DFT results

At the DFT-HSE06 level, Sr₂CaSbCl₃ (#123) shows a computed band gap of 2.4 eV.
At the DFT-HSE06 level, Li2AlIrO4 (P2/m) (+2% biaxial strain in the (100) plane, other dimensions held) shows a computed smallest direct gap of 3.595 eV.
According to DFT-PBEsol, the copper scandium aluminum selenide Cu₂ScAlSe₄ (#121) (+1% (001) biaxial strain) has a volume of 22 Å³/atom.
According to DFT-r2SCAN, Ba3Ca4O7 (Immm) has a hole mass (harmonic mean over directions) of 0.914 m_e.
At the rVV10 level, Cl₃F (#36) (at 2 gigapascals) (remark: without LO-TO splitting) shows a top optical phonon of 470 cm-1.
At the DFT-PBEsol level, the cobalt arsenide Co₅As (#65) shows a volume of 11 Å³/atom.
According to PBEsol+DMFT, intermetallic HfVGa (#129) has a largest lasting moment of a d shell in the paramagnet of 0.358 μB, a largest instantaneous moment of a d shell of 1.931 μB and a mass enhancement of the quasiparticles of 1.248.
According to DFT-r2SCAN, InAl₂P₂Bi (#119) has a mean electron mass of 0.12 m_e.
According to DFT-PBEsol, Rb₂AsOF₅ (#107) has a bulk modulus of 18 GPa.
According to DFT-r2SCAN, RaPbTeO₆ (#149) has a lattice constant a of 5.514 Å, a lattice constant c of 5.914 Å, a density of 7.004 g/cm³ and a mean distance to the nearest neighbour of 2.064 Å.
According to DFT-HSE06, ordered Mg₀.₅Cd₀.₅Se₀.₇₅S₀.₂₅ (#44) has an energy of formation of -1.0 eV/atom.
According to DFT-r2SCAN, the strontium magnesium palladium germanide SrMgPdGe₂ (#22) has a lattice constant a of 6.102 Å, a lattice constant b of 6.106 Å, a lattice constant c of 11.17 Å, a density of 5.805 g/cm³, a mean distance to the nearest neighbour of 2.723 Å and a mean distance from Ge to its 5 nearest neighbours of 2.621 Å.